Calculated properties

| compound | space group | system | theory | remark | result |
|---|---|---|---|---|---|
| B-niobium pentoxide | C2/c, No. 15 | silicon substitutional on niobium (SiNb) | r2SCAN with HSE06 band edges | such peaks were too low in GaN; this method missed its lab check on levels | luminescence peak if a centre of charge 0 captures an electron radiatively 1.96 eV |
| Al2O3 in non-crystalline form | - | reaction Al-O + HBr → Al-Br + H-O of one molecule with one Al-O bond, one scissile bond of 1.88 Å selected for a low-lying transition state, with 5 O around the target Al and 3 Al around the leaving O, whose other bonds are at 94° and 131° to it | rev-vdW-DF2 on r2SCAN+rVV10 geometries | the same calculation in r2SCAN+rVV10 missed its lab check on reaction energies; a learned potential made the glass; other bonds change too; the search is unsure in glasses with a metal; the molecule falls apart with no barrier; the attacked bond doesn't fully break | net reaction energy E_rxn (reference: molecule in vacuum and empty glass matrix, negative values favorable) 0.15 eV |
| freestanding (011)-oriented monoclinic HfO2 (P21/c) thin film with a thickness of 8 cation layers | - | each face with 1 O exchanged for NH per 37 Å² | HSE06 on r2SCAN+rVV10 geometries | this method missed its lab check; sensitive to the arrangement of H; the k-mesh can miss a band edge | bulk-referenced ionization potential (average of the two surfaces) 7.05 eV |
| gas-phase dissociative ionization e⁻ + Si(OH)2(OMe)2 → Si(OH)2(OMe)⁺ + OCH3 + 2 e⁻ | - | - | ωB97M-V//ωB97X-D3(BJ) | not checked against measurements | thermodynamic threshold (T = 0 K) 11.69 eV |
| amorphous WO3 surface bearing 4.1 OH groups per square nanometer, a model of the native oxide on W metal | - | reaction O-H* + Ru(EtCp)2 → O-Ru(EtCp)* + EtCpH (Ru(EtCp)2 = bis(ethylcyclopentadienyl)ruthenium) at a full inhibitor layer of butylphosphonic acid (bound by BuPO3H2 + OH* → PC4H10O3* + H2O; 1.4 per nm²), 1.46 nm² supercell | r2SCAN+rVV10 | not checked against measurements; one patch of a glass that a learned potential made | ΔE_rxn (separated reactants → adsorbed products) 0.17 eV |
| CO-precovered Rh(111) (6.0 CO per nm²) with adsorbed OH | - | surface cell area 1.01 nm² | rev-vdW-DF2 | this method missed its lab check on clean surfaces | formation energy referenced to gas-phase H2O and H2 -0.06 eV; adsorption energy penalty vs. the clean surface (positive = weaker binding) -0.04 eV |
| gas-phase dissociative ionization e⁻ + tBu-amd → (CH3)2CNC(CH3)NC(CH3)3⁺ + CH3 + 2 e⁻ | - | parent molecule: the neutral radical of the N,N'-di-tert-butylacetamidinato ligand | ωB97M-V//ωB97X-D3(BJ) | not checked against measurements | thermodynamic threshold (T = 0 K) 8.43 eV |
| 4H-silicon carbide | - | tungsten substitutional on silicon (WSi), 4H polytype, charge -1, spin 3/2, on the hexagonal site of Si, about C3v symmetry, nucleus: Si with 4 C at 1.85 to 1.90 Å, 3.13 Å from the atom with the most spin, mean of 3 alike | PBEsol on HSE06 geometries | a mean over unlike nuclei or directions; the isotropic part lacks core polarization | A_iso(²⁹Si) -7.70 MHz; anisotropic part b of the silicon-29 hyperfine interaction (where A∥ = a + 2b) -0.70 MHz |
| Ni(CH2CHCH2)Cp adsorbed on Ni/Si-terminated NiSi(111) precovered with 13.0 Si per nm² | - | surface cell area 1.16 nm² | optB88-vdW//rev-vdW-DF2 | the same calculation in rev-vdW-DF2 missed its lab check on clean surfaces | formation energy (against Ni(CH2CHCH2)Cp(g)) -0.77 eV |
| Si dangling bond back-bonded to three Si atoms near the Al2O3/Si(001) interface | - | 0.9 Å into the Si from interface 1, the upper (001) face of Si against Al2O3, total charge +1, reaction: Si-H + H on an anion → bare Si + H2 | hybrid DFT (HSE06) | one path at one site in one model; a doubtful saddle; no saddle lies above both ends; this method missed its lab check | transition-state energy E_TS referenced to an isolated neutral DB, H2(g) and a hole at the silicon valence band edge 0.29 eV |
| amorphous In-Ga-Zn oxide (In:Ga:Zn = 10:1:1) | - | O atom (neighbours In at 2.11 Å (which has 4 O), In at 2.14 Å (6 O), In at 2.20 Å (5 O), In at 2.21 Å (6 O); 2.64 Å from the defect) at an O vacancy (charge +1; the missing O was bonded to 4 In; nearest metals In at 2.2 Å, In at 2.2 Å, In at 2.3 Å, In at 2.3 Å and In at 3.4 Å) | DFT (r2SCAN) | not checked against measurements; a learned potential made the glass; it may ionize in a larger cell; this form is never the stable one in HSE06 | ¹⁷O Fermi contact term -62.3 MHz; smallest-magnitude ¹⁷O A-tensor principal component -54.6 MHz; ¹⁷O hyperfine coupling A_yy (intermediate-magnitude principal value) -54.9 MHz; ¹⁷O hyperfine principal value (largest in magnitude) -77.3 MHz |
| gaseous BuPO3H2 | - | name: butylphosphonic acid | PBE0-D3(BJ)//ωB97X-D3(BJ) | - | vertical ionization energy 10.33 eV |
| amorphous In-Ga-Zn oxide (In:Ga:Zn = 1:3:2) | - | Zn atom (bonded to 4 O; 3.99 Å from the defect) at an O vacancy holding one H (charge -1; as H on metal; the missing O was bonded to 3 Ga and 1 Zn; nearest metals Ga at 2.0 Å, Ga at 2.2 Å, Ga at 2.4 Å, Zn at 2.4 Å and Ga at 3.0 Å) | DFT (r2SCAN) | not checked against measurements; a learned potential made the glass; it may ionize in a larger cell; metals trap two of the electrons, and in HSE06 such forms are almost never as stable as charge +1; includes a lasting rearrangement of the glass; without the cell's charged background, about 0.2 eV higher per unit of positive charge; with the core hole its sign may differ | initial-state ΔBE(Zn 1s) vs. the Zn mean in the defect-free film -0.02 eV; defect-induced initial-state shift in the Zn 1s binding energy of the same atom -0.05 eV |
| CH2(a) → CH(a) + H(a) on the Ir(111) surface with a preadsorbed carbon density of 3.9 atoms/nm² | - | surface cell area 1.03 nm² | rev-vdW-DF2 | this method missed its lab check on clean surfaces' barriers; an adsorbed state may be short-lived; the search may have missed a lower arrangement of the layer | forward barrier E_a,fwd, referenced to the adsorbed reactant 0.06 eV |
| a shorted capacitor of polar (Pca21) Hf0.5Zr0.5O2 (001) between Ti-ended TiN(111) electrodes | - | 8 cation planes thick, ordered alloy, rock-salt TiN strained to fit the film, abrupt single-domain model, polarization counted from cubic fluorite, with 1/2 O removed for each outermost cation at its top interface, polarized away from the top interface | PBEsol on r2SCAN+rVV10 geometries | not checked against measurements; the film became distorted at an interface; the reference film became distorted at an interface | Δ(E_CBM − E_F) at the top interface relative to the stoichiometric termination 0.16 eV |
| the gas-phase dissociative ionization e⁻ + CH2Ph → C7H6⁺ (SMILES [CH]c1ccccc1) + H + 2 e⁻ | - | parent molecule: benzyl radical | PBE0-D3(BJ)//ωB97X-D3(BJ) | not checked against measurements | thermodynamic threshold (T = 0 K) 12.05 eV |